DFT results

According to r2SCAN+U, TiY₃O₆ [R3̄, no. 148] has a formation energy of -3.8 eV/atom. According to DFT-r2SCAN, TaTi₃Ba₂As₄O₂ [Pmmm, no. 47] has a formation energy of -1.7 eV/atom. According to DFT-HSE06, V₁₃S₂₄ [R3̄, no. 148] has a computed band gap of 0.4 eV. According to DFT-r2SCAN, In₇Sc₂K₇O₁₆ [R3m, no. 160] has a formation energy of -2.0 eV/atom. According to DFT-HSE06, Hf₂LaKTe₂O₁₂ [P3̄, no. 147] has a computed band gap of 4.9 eV. According to DFT-r2SCAN, Ge₃Sb₄O₁₂ [I4̄3d, no. 220] has a computed band gap of 4.0 eV. At the r2SCAN+rVV10 level, Mg₂₂Li₂N₇F₂₅ [Amm2, no. 38] shows a volume of 10 Å³/atom. At the DFT-r2SCAN level, the (112̄0) face of Cd₇Mg₂₄TlPS₃₁ [R3m, no. 160] shows a surface energy of 0.6 J/m2. According to DFT-r2SCAN, MgSc8In22TcS48 [R3] (remark: the magnetic order is undecided) has a largest atomic moment of 1.95 μB. According to r2SCAN+rVV10, the (101̄0) face of Al₂CaAs₂ [P6₃/mmc, no. 194] has a work function of 3.8 eV. At the r2SCAN+rVV10 level, KIr4Al3Sn [P4/nmm] shows a density of 10.57 g/cm³, a cohesive energy of 5.85 eV/atom and a states at Fermi level of 0.27 per eV per atom. According to r2SCAN+rVV10, the (010) face of MgLiTeBr [Pca2₁, no. 29] has a surface energy of 0.2 J/m2. According to r2SCAN+U, the (001) face of Ta₂Ti₂Pd₃O₁₂ [C2/m, no. 12] has a surface energy of 1.9 J/m2. According to r2SCAN+rVV10, LiMgBN2 [I-4m2] has a shear modulus of 24 GPa and a Young's modulus of 67 GPa. At the DFT-r2SCAN level, the (010) surface of Ba3ZnO [Cmcm] (remark: on (010), N next to Ba, H to Ba and O) shows a barrier to splitting adsorbed NH3 in r2SCAN of 0.48 eV and a transition-state energy for splitting NH3 in r2SCAN of -0.03 eV. At the DFT-r2SCAN level, Sc2ZrTl2B4 [P-3m1] shows a density of 7.94 g/cm³, an energy above competing phases of 77 meV/atom, a cohesive energy of 5.40 eV/atom and a states at Fermi level of 0.44 per eV per atom.